Computed values

optB86b-vdW run on bilayer of PtSSe (S-Pt-Se from the bottom) on H-MoTe2 in AbA CaB stacking, sites lettered from the bottom, anions in capitals, strained to a common lattice (remark: not checked against measurements; sensitive to the choice of valence shells) finished: energy with respect to AbA BcA stacking = 22.82 meV per unit cell, d_int (distance between the layers' facing atomic planes) = 3.089 angstrom